First-principles data

[MVS] platinum monoboride (Fmmm): R(589 nm) = 40.04 %, n at 589 nm = 3.757, extinction coefficient at 589 nm = 1.560, n at 193 nm = 1.618, extinction coefficient at 193 nm = 1.878
[r2SCAN+D3(BJ)] H2HgNCl (Pmma), N_i^{×} center, 40-site supercell: net μ_spin per cell = 1 Bohr magnetons, largest local spin magnetic moment μ_spin = 0.342 Bohr magnetons